compound  space group  method  result
ZnSeO4  I-4  DFT-r2SCAN  elastic constant (C16) 0.4 GPa
Sr2CrVO6  Fm-3m  r2SCAN+U  nearest neighbours (V–O) 1.88 Å; nearest neighbours (Cr–O) 1.96 Å; nearest neighbours (Sr–O) 2.72 Å